Computed values

When gaseous Zr(C8H14NO2)2(NEt2)2 (C8H14NO2 has SMILES COCCN=C(C)C=C(C)[O-]) (from the crystal with space group P21/c, 4 formula units per primitive cell) is calculated with rev-vdW-DF2, the permanent electric dipole moment (μ) is 2.59 D, the average Zr–O bond length is 2.094 Å and the average Zr–N bond length is 2.248 Å.
When gaseous Ru(C10H18N2P)(C5Me5) (C10H18N2P has SMILES CC(C)(C)c1n[n-]c(C(C)(C)C)p1) (from the crystal with space group C2/c, 4 formula units per primitive cell) is calculated with rev-vdW-DF2, the permanent electric dipole moment (μ) is 3.21 D, the average Ru–N bond length is 2.163 Å, the average Ru–P bond length is 2.440 Å and the average Ru–C bond length is 2.201 Å.
When gaseous CoCp(PF3) (name: (cyclopentadienyl)(trifluorophosphine)cobalt) is calculated with ωB97M-V without VV10//ωB97X-D3(BJ), the net dipole moment is 1.21 D.